Formula  System  Theory  Remark  Thermochemical threshold at 0 K [eV]
gas-phase ion-pair formation e⁻ + InMe2(hfac) → InMe(hfac)⁺ + CH3⁻ + e⁻  hfac: hexafluoroacetylacetonato  r2SCAN-D4//ωB97X-D3(BJ)  not checked against measurements  9.43
AlH(NH2)⁺ + H + 2e⁻ channel in electron ionization of gaseous AlH2(NH2)  -  r2SCAN-D4//ωB97X-D3(BJ)  not checked against measurements  10.49
dissociative electron attachment to gas-phase GaOBr yielding GaBr⁻ + O  -  B2GP-PLYP-D3(BJ)//ωB97X-D3(BJ)  not checked against measurements  2.92
the gas-phase dissociative ionization e⁻ + Co(allyl) → Co + allyl⁺ + 2 e⁻  -  r2SCAN-D4//ωB97X-D3(BJ)  not checked against measurements  10.13
dissociative electron capture by Mo(PF3)5 in the gas phase giving Mo(PF3)4 + PF3⁻  -  PBE0-D3(BJ)//ωB97X-D3(BJ)  not checked against measurements  1.95
gas-phase dissociative electron attachment e⁻ + ZnMe(OSiMe3) → Zn(OSiMe3) + CH3⁻  -  B2GP-PLYP-D3(BJ)//ωB97X-D3(BJ)  not checked against measurements  3.24
gas-phase dissociative ionization e⁻ + InMe2(PH3) → InMe(PH3)⁺ + CH3 + 2 e⁻  -  PBE0-D3(BJ)//ωB97X-D3(BJ)  not checked against measurements  7.91
dissociative electron capture by Ge(SiH3)4 in the gas phase giving Ge(SiH3)3 + SiH3⁻  -  PBE0-D3(BJ)//ωB97X-D3(BJ)  not checked against measurements  1.61